DFT results

Crystal, System, Functional, Shortest bond from adsorbate N to surface Rh [Å]
pyridine* on clean Rh(111), "molecular adsorbate, areal density 1.01 nm⁻²", rev-vdW-DF2, 2.10